LaSbSi (space group Cmcm) was studied in r2SCAN, where its magnetic moment per atom equals 0.00 Bohr magnetons per atom. InLiPtTi (space group P4/nmm) was studied in r2SCAN, where its magnetic moment per atom equals 0.00 Bohr magnetons per atom. Within r2SCAN, LaY2Al9 (space group R-3m) is found to have a magnetic moment per atom of 0.00 Bohr magnetons per atom. Within r2SCAN+rVV10, CoAsS (space group Pmn21) is found to have a magnetic moment per atom of 0.00 Bohr magnetons per atom. Within r2SCAN, LiMo3N4 (space group Pbcm) is found to have a magnetic moment per atom of 0.00 Bohr magnetons per atom. Po3Se4 (space group P2/c) was studied in r2SCAN+rVV10 (remark: the magnetic order is undecided), where its magnetic moment per atom equals 0.11 Bohr magnetons per atom. Within r2SCAN, GeO4Ti (space group Pmmm) is found to have a magnetic moment per atom of 0.00 Bohr magnetons per atom. Within r2SCAN, F6LiV (space group R-3) is found to have a magnetic moment per atom of 0.00 Bohr magnetons per atom. Within r2SCAN+U, NiO7Si2V (space group P1) is found to have a magnetic moment per atom of 0.00 Bohr magnetons per atom. Within r2SCAN, B6C6Li5 (space group P-31m) is found to have a magnetic moment per atom of 0.00 Bohr magnetons per atom. Within rev-vdW-DF2, orthorhombic antimony(III) selenide is found to have a magnetic moment per atom of 0.00 Bohr magnetons per atom. Al4O8Si (space group P-4m2) was studied in r2SCAN, where its magnetic moment per atom equals 0.00 Bohr magnetons per atom.